Computed values

r2SCAN, with independent particles gives Cu3MoO6 (Pa-3) (gap: own, wavelength: 260, period: 100, width: 30, height: 150) a Re(ñ) of the film at 260 nm of 1.88 and an Im(ñ) of the film at 260 nm of 1.00.